Crystal	Space group	Theory	Remark	Energy relative to the composition-weighted average of Co2Zn2SnSi and Co2Zn2SnGe in their Amm2 forms [meV per atom]
Co4Zn4Sn2SiGe	No. 44	MS-B86bl	doubtful: it includes the strain energy of another functional's geometry	0.832